At the r²SCAN+rVV10 level, rock-salt PbS shows a heavier-carrier mean m* of 0.19 mₑ.